Calculations on the (100) surface of CdHg₂Zn₂Se₅ in No. 44 (thickness t = 6.2 Å) with HSE06 hybrid DFT yield a calculated smallest valence-to-conduction band gap at the same k-point of 1.656 eV.
With PET-OMat-S (machine-learned potential), we obtain for Se substituting for Te (6-fold site) in dipotassium tritelluride in No. 62 (sublattice concentration 1/24) a ΔE_sub of 0.05 eV.